{"compound": "BiClF2", "space_group": "Cm, monoclinic", "method": "vdW-DF-cx", "volume per atom [Å³/atom]": 20.6}
{"compound": "RbBaTeCl", "space_group": "R3m, rhombohedral", "method": "r2SCAN meta-GGA", "volume per atom [Å³/atom]": 41.3}